Computed values

The v_Si defect in silicon (charge +1, spin 1/2, about D2d symmetry, nucleus: Si with 4 Si at 2.35 to 2.41 Å, 3.95 Å from the atom with the most spin, mean of 4 alike) was studied in HSE (remark: the ground state is unsure; may not be the lowest state of this charge; not fully relaxed; not the lowest state that a search found), where its Voronoi spin population of the atom equals 0.004 electrons and its p contribution to the site's PAW-sphere spin magnetisation equals 0.002 electrons.